Compound & Symmetry & System & Theory & Remark & Result \\
\hline
cubic Y2O3 & Ia-3 & Al on Y's site next to N on O's site, charge 0, spin 1/2, on the Y site with 6 O at a mean 2.28 Å, about C1 symmetry, nucleus: O with 4 Y at 2.22 to 2.31 Å, 4.69 Å from the atom with the most spin & DD-PBE0 on HSE06 geometries & - & isotropic ¹⁷O HFCC -3.73 MHz; anisotropic part b of the ¹⁷O hyperfine interaction (A∥ = a$_{iso}$ + 2b) -1.25 MHz; site spin magnetisation (Voronoi-cell integration) 0.006 electrons \\
HfO2 & Pca21 & La on Hf's site next to interstitial H, charge +1, spin 1/2, about C1 symmetry, nucleus: O with 1 O at 2.07 Å and 4 Hf at 2.21 to 2.29 Å, 2.07 Å from the atom with the most spin & r²SCAN on HSE06 geometries & a lower, rearranged state exists; the electron may be partly the host's own; in a test radical the isotropic part was over 25% off the all-electron value & isotropic ¹⁷O HFCC -84.4 MHz; anisotropic part b of the ¹⁷O hyperfine interaction (A∥ = a$_{iso}$ + 2b) -62.3 MHz \\